First-principles data

Al(N(CH3)2)2F* → Al(N(CH3)2)F* + N(CH3)2* on the Al-terminated RuAl(100) surface was studied in RPBE//rev-vdW-DF2, where its activation energy from the adsorbed reactant equals 1.16 eV and its transition-state energy relative to the gas-phase reactant equals -0.77 eV.